First-principles data

With DFT (LDA), we obtain for orthorhombic TiMo2Si6 (C222, No. 21) (remark: doubtful: it includes the strain energy of another functional's geometry) a ΔE_f of -0.60 eV/atom. Calculations on cubic BaCd4La (F-43m, No. 216) with AM05 yield a ΔE_f of -0.28 eV/atom. Calculations on monoclinic Cs2ThAu2Se4 (C2/m, No. 12) with PET-MAD-S 1.6 (machine-learned potential) yield a ΔE_f of -1.26 eV/atom. Calculations on cubic Gd3ScO (Pm-3m, No. 221) (at 6 GPa) with SevenNet-0 (machine-learned potential) (remark: not the ground state; without LO-TO splitting) yield an ω_max(Γ) of 185 1/cm. Calculations on monoclinic SrZrO3 (C2/m, No. 12) with hybrid DFT (HSE06) yield a computed band gap E_g of 5.30 eV. Calculations on Cu2HgSiSe4 (I-42m) (-3% biaxial strain in the (001) plane) with PET-OMAD-S (machine-learned potential) yield an energy difference ΔE with respect to the unstrained lattice of 9.262 meV atom⁻¹ and an avg. in-plane stress (+ = tension) of -2.284 GPa. With DFT-PBEsol, we obtain for rhombohedral Al5P4Sb (R3m, No. 160) (+1% biaxial strain in the (0001) plane) a DOS near E_F (about ±0.2 eV) of 0.044 states/eV per atom, an energy difference ΔE with respect to the unstrained lattice of 1.998 meV atom⁻¹ and an avg. in-plane stress (+ = tension) of 1.511 GPa. With PET-OMat-S (machine-learned potential), we obtain for tetragonal Ag4RhNi (I422, No. 97) a V/N of 16.9 Å³/atom. With DFT-PBEsol, we obtain for orthorhombic Ag2GeSSe2 (Cmc2_1, No. 36) a bulk modulus K of 54 GPa. With hybrid DFT (HSE06), we obtain for tetragonal CoAg5 (P4/mmm, No. 123) a DOS near E_F (about ±0.2 eV) of 0.295 states/eV per atom, a spin polarization P close to the Fermi level of -25.05 % and a largest on-site spin moment of 2.434 μB. Calculations on tetragonal Sn3Ge2C (I-4m2, No. 119) (-2% uniaxial strain along [001]) with DFT-PBEsol yield a V/N of 23.7 Å³/atom. Calculations on monoclinic Ga2Al2As3Sb (C2, No. 5) (-2% biaxial strain in the (001) plane) with DFT (r2SCAN) yield an energy difference ΔE with respect to the unstrained lattice of 8.270 meV atom⁻¹ and an avg. in-plane stress (+ = tension) of -2.780 GPa.